First-principles data

crystal; symmetry; system; theory; remark; result
single Ir atom adsorbed on a two-monolayer pseudomorphic Ir film on Ru(0001); -; -; transition-state theory on PBEsol with r2SCAN+rVV10's prefactor; "not checked against measurements; the added element's arrangement is assumed"; "rate constant k_hop(25 °C) per path, easiest direction 48000 s⁻¹; rate constant k_hop(100 °C) per path, easiest direction 1.7e+06 s⁻¹; rate constant k_hop(250 °C) per path, easiest direction 9.9e+07 s⁻¹; rate constant k_hop(400 °C) per path, easiest direction 9.5e+08 s⁻¹"
clean Si(111)-2×2 with adatoms; -; "reaction H2O(g) → OH* + H* (dissociative adsorption; OH goes to the Si adatom and H to the Si rest atom) at an adatom and the nearest rest atom (bare Si and bare Si), 1.54 nm² cell"; r2SCAN+rVV10; -; "zero-point vibrational energy (ZPVE) correction to the barrier from the adsorbed state -0.12 eV; change in zero-point energy from the separated reactants to the transition state -0.04 eV; vibrational zero-point contribution to the adsorption energy ΔE_ads in the pre-reaction complex 0.07 eV; zero-point correction to the reaction energy (from the separated reactants to the product) 0.02 eV"
zirconium disilicide (ZrSi2); #63; H bound to the Zr vacancy, H next to 1 Si and 1 Zr; r2SCAN+rVV10 on rescaled r2SCAN geometries; not checked against measurements; binding energy E_b between the vacancy and the H interstitial (zero-point vibrations omitted, positive if binding is favourable) 0.48 eV
amorphous SiO2 with 4.1 F/nm²; -; "etch step (*O)2SiF2 + Cl(g) → (*O)SiClF2 + *O• (Cl• breaking the Si-O back bond, from the Si side; once the site has reacted with 1 HF), at a site where one Si atom starts bonded to F at 1.56, F at 1.57, O at 1.60, O at 1.60 Å, 1.45 nm² cell"; rev-vdW-DF2//r2SCAN+rVV10; "r2SCAN+rVV10 missed its lab check on barriers; one patch of a glass that a learned potential made; one site of one small amorphous model; semilocal DFT tends to lower or remove radicals' barriers; the surface is metastable, as it has a lower form; without the halogen atom's spin-orbit coupling"; E_TS − E_separated reactants 0.85 eV
gaseous Pt(CO)2(NH3); -; name: amminedicarbonylplatinum; binary-encounter-Bethe (BEB) theory on Hartree-Fock orbitals with an ωB97M-V threshold; "not checked against measurements; Hartree-Fock's electronic state may differ from DFT's"; "total ionisation cross section σ_ion for 10 eV electrons 0.367 Å²; total ionisation cross section σ_ion for 12 eV electrons 1.25 Å²; total ionisation cross section σ_ion for 15 eV electrons 2.65 Å²; total ionisation cross section σ_ion for 20 eV electrons 5.15 Å²; total ionisation cross section σ_ion for 30 eV electrons 9.58 Å²; total ionisation cross section σ_ion for 50 eV electrons 13.5 Å²"
gas-phase dissociative ionization e⁻ + MoF5(SMe) → MoF5 + SMe⁺ + 2 e⁻; -; -; r2SCAN-D4//ωB97X-D3(BJ); not checked against measurements; 0 K thermochemical threshold energy 10.81 eV
InGaZnO4 (amorphous); -; "In atom (bonded to 6 O; to 7 O without the defect; 3.65 Å from the defect) at interstitial H (charge -1; as a hydroxyl; nearest metals Zn at 2.3 Å, Ga at 2.4 Å, Zn at 2.6 Å, Ga at 2.7 Å and Zn at 2.7 Å)"; DFT (r2SCAN); "such values missed their lab check, which had only other elements; a learned potential made the glass; the structure isn't a minimum in HSE06; it may ionize in a larger cell; metals trap two of the electrons, and in HSE06 such forms are almost never as stable as charge +1; includes a lasting rearrangement of the glass"; "¹¹⁵In NQCC (C_Q) 251 MHz; quadrupolar asymmetry 0.47"
gas-phase reaction cyclo[CH2CH2CH2CH2CH2] → cyclo[CH2CH2CH2CHCH] + H2; -; -; optB88-vdW//PBE0-D3(BJ); not checked against measurements; ΔH_298K of reaction 98.3 kJ/mol
hydroxylated m-ZrO2(001) with 7.5 bridging OH groups per nm²; -; reaction O-H* + Zr(NEtMe)4 → O-Zr(NEtMe)3* + HNEtMe (first ligand exchange), 1.07 nm² cell; RPBE//r2SCAN+rVV10; "r2SCAN+rVV10 missed its lab check on barriers; crowded by its periodic images"; "transition-state energy relative to the adsorbed state 0.06 eV; E_TS − E(separated reactants) 1.69 eV; reverse reaction barrier relative to the adsorbed product state 0.30 eV"
amorphous HfO2 between TiN(001) electrodes; -; "Hf atom (bonded to 6 O at 1.99 to 2.33 Å and 1 N at 2.42 Å; 2.6 Å into the amorphous HfO2 from the electrode's outer plane) in a stack"; DFT (r2SCAN); "one small model of the interface; the stack has a lower, rebuilt form"; "Bader charge on Hf in the ground state 2.68 e; number of electrons gained by the core-ionized atom in bands within ~1 eV of E_F 0.59"
atomic H coadsorbed with 7.1 preadsorbed SiCl per nm² on Mo(110); -; 1.12 nm² cell; RPBE//rev-vdW-DF2; the same calculation in rev-vdW-DF2 missed its lab check on clean surfaces; "formation energy relative to H2(g) -0.06 eV; change in E_ads with respect to the pristine surface (positive = less strongly bound) 0.52 eV"
dissociation of adsorbed SiBrCl3 into adsorbed SiBrCl2 and adsorbed Cl on the Si-terminated (021) surface of C49-TiSi2 (indexed with a < c < b); -; -; harmonic transition-state theory on RPBE//rev-vdW-DF2; the reactant is unbound in this method, so this means little; "log10(k_f/s⁻¹) at 200 °C 2.1; log10(k_f/s⁻¹) at 300 °C 3.9; log10(k_f/s⁻¹) at 400 °C 5.2"
calcium disilicide (CaSi2); #166; Si self-interstitial (Si_i); PBEsol + defect scattering theory; "not checked against measurements; another form may be the real one"; direction-averaged residual resistivity per atomic percent in the dilute limit 21.9 μΩ cm per at.%
anatase-type TiO2 containing 1 oxygen vacancy and 2 Ti-site Ga for every 16 formula units; -; lowest arrangement found, stress-free; HSE06 on r2SCAN+rVV10 geometries; "the same calculation in r2SCAN+rVV10 missed its lab check; these methods wrongly put other TiO2 phases below rutile"; E_rel (rutile reference) -80.2 meV per formula unit
the gas-phase dissociative ionization e⁻ + MoBr2(CO)3 → MoBr2(CO)2⁺ + CO + 2 e⁻; -; -; PBE0-D3(BJ)//ωB97X-D3(BJ); "not checked against measurements; a ground state's spin is unsure"; 0 K thermochemical threshold energy 9.45 eV
the reaction CHNH2* → CHNH* + H* on Si/Ti-terminated Ti5Si3(0001); -; -; rev-vdW-DF2; "this method missed its lab check; the program warned about an electronic state"; activation energy from the adsorbed reactant 1.11 eV